Within transition-state theory on HSE06-D3(BJ)//r²SCAN+rVV10 with a ωB97M-V cluster correction, the etch step (*Ge)SiF3 → *GeF + SiF2(g) (SiF2 leaving; once the site has reacted with 2 F2; Ge in place of three of the site's Si neighbours) on (2×1) Si(100) with F on every dimer atom, one each (1.18 nm² cell) (remark: r2SCAN+rVV10 missed its lab check on barriers; a higher saddle may lie on the way; the products lie above the transition state; the saddle may be that of another motion) is found to have a log10 of the rate constant of crossing the barrier in s⁻¹ (25 °C) of -29.1, a log10 of the rate constant of crossing the barrier in s⁻¹ (250 °C) of -10.3 and a log10 of the rate constant of crossing the barrier in s⁻¹ (600 °C) of -0.3. the gas-phase dissociation SiCpCl2 → SiCpCl + Cl was studied in PBE0-D3(BJ)//ωB97X-D3(BJ) (remark: not checked against measurements), where its bond dissociation energy at 0 K equals 2.62 eV.